{"compound": "Hf5ScFeSb2", "space_group": "#38", "method": "DFT (PBE)", "DOS within ~0.4 eV of EF [states/eV per atom]": 0.808, "E_mix (ref. Sc6FeSb2 and Hf6FeSb2, both P-62m) [meV atom⁻¹]": 32.77}
{"compound": "VTaNbC3", "space_group": "P3m1", "system": "Mo substituting for V, 1 in 4", "method": "optB88-vdW", "DOS within ~0.4 eV of EF [states/eV per atom]": 0.407}